First-principles data

When a single magnesium impurity atom in rock-salt HfC is calculated with r2SCAN, the E_sol(Mg_Hf) is 2.53 eV, the enthalpy of solution of Mg substituting for Hf at the solubility limit is 2.53 eV, the change in supercell volume on replacing one hafnium atom with magnesium is -0.1 Å³ and the solute–vacancy binding energy of Mg substituting for Hf is 1.13 eV.